| Compound | Symmetry | Method | Result |
|---|---|---|---|
| Cs4CuAu2Ag | Pmm2 | DFT-HSE06 | density of states within about 0.4 eV of the Fermi level 0.205 states/eV per atom; energy of mixing from Cs4Au3Ag and Cs4Cu3Ag in the Pmm2 structure -10.12 meV/atom |
| ordered Y2In0.5Ga1.5Se | Pm | DFT (LDA) | density of states within about 0.4 eV of the Fermi level 0.249 states/eV per atom |